First-principles data

[hybrid DFT (HSE06)] CH₂O₂F₂·HF (space group P2₁): theoretical band gap = 9.34 eV